DFT results

amorphous InGaZnO4 of low density (5.24 g/cm³), O atom (bonded to 1 In and 2 Ga; 3.53 Å from the defect) at an O vacancy holding one H (charge -1; as H on metal; the missing O was bonded to 2 Ga and 1 Zn; nearest metals Zn at 1.5 Å, Ga at 1.7 Å, Ga at 2.1 Å, In at 3.3 Å and In at 3.8 Å); r²SCAN (remark: such values missed their lab check; a learned potential made the glass; metals trap two of the electrons, and in HSE06 such forms are almost never as stable as charge +1); quadrupole coupling C_Q of ¹⁷O 5.93 MHz; field-gradient asymmetry η 0.24